Calculated properties

tetragonal Ti$_4$N$_2$O$_5$ (I4cm, No. 108) by DFT (PBEsol) -> calculated band gap 1.43 eV